Simulation summary

r2SCAN meta-GGA run on Al3As2Sb (I-4m2), neutral Al-on-Sb antisite (AlSb), 54-atom supercell finished: mean radial shift ⟨Δr⟩ of the defect's first neighbours (negative if inward) = -0.054 Å, maximum host-atom displacement = 0.169 Å
SevenNet-l3i5 (machine-learned potential) run on SrCu2O3 (Cmmm), neutral Li interstitial (Li_i), 36-atom simulation cell, with respect to the elemental phases finished: energy of formation = -1.42 eV
DFT (PBE) run on B27 titanium monosilicide (001), 4.9 Å slab finished: average DOS within approximately ±0.2 eV of the Fermi level = 1.238 states/eV per atom
DFT (PBEsol) run on ordered Ge1.5Si1.5N4 (P31c), neutral Ge self-interstitial (Ge_i), 28-atom simulation cell, with respect to the elemental phases finished: energy of formation = 4.02 eV